| formula | space group | method | remark | enthalpy of formation [eV per atom] | experimental value |
|---|---|---|---|---|---|
| PbSnMgSe3 | P21/m | DFT (r2SCAN) | - | -0.8 | - |
| AgCs5O2Te | P4/mmm, No. 123 | GAM | - | -0.8 | - |
| intermetallic BaIr2In5 | Immm, No. 71 | DFT (r2SCAN) | - | -0.4 | - |
| HfTiTe4 (hafnium titanium telluride) | P-1, No. 2 | PET-OMat-S (machine-learned potential) | doubtful: it includes the strain energy of another functional's geometry | -0.8 | - |
| intermetallic Cr3Al2Ga2 | Cmmm, No. 65 | DFT-PBEsol | - | 0.1 | - |
| B7P2AsSb4 | R3m, No. 160 | PET-MAD-S 1.6 (machine-learned potential) | - | 0.1 | - |
| RbMgInTe2 | Cmme | DFT (r2SCAN) | - | -0.8 | - |
| BeSe2 | Pnnm | optB86b-vdW | - | -0.3 | - |
| La5TlSe4 (lanthanum thallium selenide) | I4/m, No. 87 | SG4 | - | -1.7 | - |
| Bi4Mg4Ca3BaH4 | I4mm, No. 107 | DFT (r2SCAN) | - | -0.7 | - |
| SrAg2GeO4 | I222 | vdW-DF-cx | doubtful: it includes the strain energy of another functional's geometry | -1.5 | - |
| CdSnTeSe | P4/mmm, No. 123 | MS-B86bl | doubtful: it includes the strain energy of another functional's geometry | -0.3 | - |
| intermetallic In3SnBi | P2_1/m, No. 11 | DFT (r2SCAN) | - | 0.1 | - |
| Zn3InFeO6 | R3m | DFT (r2SCAN) | doubtful | -1.7 | - |
| intermetallic Mo2RuCo | P4/mmm, No. 123 | BLYP | doubtful: it includes the strain energy of another functional's geometry | 0.1 | - |
| Nb2N | I41/amd | SevenNet-l3i5 (machine-learned potential) | doubtful: it relaxed to a cell whose proportions differ from the given one's by over 8% | -0.8 | Nb2N (hexagonal, P63/mmc): formation enthalpy -61.1 kcal/mol, or -0.883 eV/atom |
| MnCoNi6 | Pmm2 | MACE-MPA-0 (machine-learned potential) | - | 0.0 | - |
| CdZr3O (cadmium zirconium oxide) | Cmcm, No. 63 | DFT (r2SCAN) | - | -1.2 | - |
| intermetallic LaHgPb | P6_3mc, No. 186 | hybrid DFT (HSE06) | - | -0.6 | - |
| intermetallic Ba2LiAuIn4 | Amm2, No. 38 | AM05 | doubtful: it includes the strain energy of another functional's geometry | -0.5 | - |
| Ti2I3Br3 | Amm2, No. 38 | DFT-PBEsol | doubtful: it includes the strain energy of another functional's geometry | -1.2 | - |
| CaMgAuSi2 (calcium magnesium gold silicide) | I-4m2, No. 119 | MACE-MPA-0 (machine-learned potential) | - | -0.5 | - |
| Nb3VCr2Co2 | Cmcm | r2SCAN+rVV10 | - | 0.1 | - |
| intermetallic Mn2CoNi9 | P4/mmm, No. 123 | MACE-MPA-0 (machine-learned potential) | - | -0.1 | - |
| LiFeC2O6 | R-3 | DFT (r2SCAN) | not the ground state | -1.7 | - |
| SrPdBr6 (strontium palladium bromide) | R-3m, No. 166 | DFT-PBEsol | - | -1.1 | - |
| SrAg2IrF8 | P2/m | DFT-PBEsol | - | -1.9 | - |
| InGa4P2Sb3 | Imm2 | DFT (r2SCAN) | - | -0.3 | - |
| TiHf4BN4 | I4/m, No. 87 | MACE-MPA-0 (machine-learned potential) | - | -1.6 | - |
| SnMgSi2O7 | C2, No. 5 | DFT (r2SCAN) | - | -2.8 | - |
| Co2Ag | I4/mmm | RPA@PBEsol | doubtful: it includes the strain energy of another functional's geometry | 0.2 | - |
| Ti6C3N2 | C2/m, No. 12 | hybrid DFT (HSE06) | doubtful: it includes the strain energy of another functional's geometry | -1.4 | - |